DFT results

DFT-PBEsol run on VTaTi₂C₄ in No. 10 finished: near-Fermi-level density of states (DOS, window half-width ≈ 0.2 eV) = 0.363 states/eV per atom, Hill-averaged shear modulus GH = 217.1 GPa, Hill-averaged Young's modulus = 524.0 GPa, ν (Hill average) = 0.207, longitudinal acoustic velocity (polycrystalline average) = 8.633 km/s, isotropic aggregate VS = 5.248 km/s
SCAN run on ordered Zr₂Al₀.₅Ga₀.₅ in No. 97 finished: near-Fermi-level density of states (DOS, window half-width ≈ 0.2 eV) = 1.006 states/eV per atom
DFT-PBEsol run on LuTiN2 in R-3m, on the lattice of YTiN2 finished: near-Fermi-level density of states (DOS, window half-width ≈ 0.2 eV) = 0.350 states/eV per atom, ⟨vF⟩ = 5.515 10⁵ m/s, isotropically averaged Drude plasma energy = 5.337 eV, in-plane Drude plasma frequency = 5.280 eV, intraband plasma energy for polarisation parallel to the c axis = 5.448 eV, mean ρ0 × λ over crystal directions = 10.58 10⁻¹⁶ Ω m²
r2SCAN+rVV10 run on CuGeAsTe in No. 160 finished: near-Fermi-level density of states (DOS, window half-width ≈ 0.2 eV) = 0.262 states/eV per atom, ⟨vF⟩ = 4.503 10⁵ m/s
DFT (LDA) run on ordered Zr₀.₅Ti₀.₅Te₂ in No. 12, under 2 GPa pressure finished: near-Fermi-level density of states (DOS, window half-width ≈ 0.2 eV) = 0.405 states/eV per atom
DFT-HSE06 run on TiVSiC₃ in No. 156 finished: near-Fermi-level density of states (DOS, window half-width ≈ 0.2 eV) = 0.257 states/eV per atom
r2SCAN+rVV10 run on LiNiBa₂ in No. 160 finished: near-Fermi-level density of states (DOS, window half-width ≈ 0.2 eV) = 1.005 states/eV per atom, ⟨vF⟩ = 2.598 10⁵ m/s
OFR2 run on GaRh₂LaGe in No. 107 finished: near-Fermi-level density of states (DOS, window half-width ≈ 0.2 eV) = 0.486 states/eV per atom
DFT (LDA) run on L21 AlCu₂Ti, +1.5% axial strain in the [110] direction finished: near-Fermi-level density of states (DOS, window half-width ≈ 0.2 eV) = 0.409 states/eV per atom, ⟨vF⟩ = 5.083 10⁵ m/s, strain energy = 1.572 meV per atom, uniaxial normal stress (compression negative) = 2.680 GPa
HSE12 run on AgAl7 in Cmmm (remark: doubtful) finished: near-Fermi-level density of states (DOS, window half-width ≈ 0.2 eV) = 0.266 states/eV per atom
vdW-DF-cx run on HfTiCu in P4/nmm finished: near-Fermi-level density of states (DOS, window half-width ≈ 0.2 eV) = 0.629 states/eV per atom
mBEEF run on C15 V₂Ta in No. 227, -2% axial strain in the [110] direction finished: near-Fermi-level density of states (DOS, window half-width ≈ 0.2 eV) = 1.387 states/eV per atom, strain energy = 1.458 meV per atom, uniaxial normal stress (compression negative) = -2.293 GPa